fct CoPt, Cd dopant on a Co site (CdCo), on 1 of 16 sublattice sites / MACE-MPA-0 (machine-learned potential) / energy of substitution 0.34 eV
A15 niobium-tin (space group No. 223), Be dopant on a Sn site (BeSn), on 1 of 8 sublattice sites / LDA (remark: doubtful: it includes the strain energy of another functional's geometry) / energy of substitution 1.66 eV